First-principles data

| compound | case | functional | remark | result |
|---|---|---|---|---|
| Ge(110)-Cl surface | neutral Te atom on Ge's site, surface cell area 1.36 nm² | rev-vdW-DF2//r²SCAN+rVV10 | r2SCAN+rVV10 missed its lab check; includes the strain of a crowded layer | segregation energy from the sixth atomic layer to the top atomic layer (negative if favourable) -1.60 eV; segregation energy from the sixth atomic layer to the third atomic layer (negative if favourable) -0.76 eV; segregation energy from the sixth atomic layer to the fourth atomic layer (negative if favourable) -0.26 eV; segregation energy from the sixth atomic layer to the top atomic layer, with that site's Cl gone to the gas as ½ Cl2 (negative if favourable) -0.62 eV |
| clean AlAs(110) | neutral S atom on As's site, 1.36 nm² cell | rev-vdW-DF2//r²SCAN+rVV10 | r2SCAN+rVV10 missed its lab check; may include the trapping of the dopant's carrier | segregation energy from the sixth atomic layer to the top atomic layer (negative if favourable) -0.65 eV; segregation energy from the sixth atomic layer to the second atomic layer (negative if favourable) -0.12 eV; segregation energy from the sixth atomic layer to the third atomic layer (negative if favourable) -0.27 eV; segregation energy from the sixth atomic layer to the fourth atomic layer (negative if favourable) -0.22 eV |
| clean GaAs(110) | neutral Bi atom on As's site, 1.35 nm² cell | r²SCAN+rVV10 | this method missed its lab check | segregation energy from the sixth atomic layer to the top atomic layer (negative if favourable) -0.83 eV; segregation energy from the sixth atomic layer to the second atomic layer (negative if favourable) -0.14 eV; segregation energy from the sixth atomic layer to the third atomic layer (negative if favourable) -0.12 eV; segregation energy from the sixth atomic layer to the fourth atomic layer (negative if favourable) -0.03 eV |
| clean GaP(110) | neutral S atom on P's site, 1.25 nm² cell | r²SCAN+rVV10 | this method missed its lab check; may include the trapping of the dopant's carrier | segregation energy from the sixth atomic layer to the top atomic layer (negative if favourable) -1.00 eV; segregation energy from the sixth atomic layer to the second atomic layer (negative if favourable) -0.39 eV; segregation energy from the sixth atomic layer to the third atomic layer (negative if favourable) -0.31 eV; segregation energy from the sixth atomic layer to the fourth atomic layer (negative if favourable) -0.24 eV |